{"formula": "C16H26Cl4N2O8Pt", "sg": "P-1", "xc": "r2SCAN+rVV10", "calculated least direct gap with spin-orbit coupling [eV]": 2.38}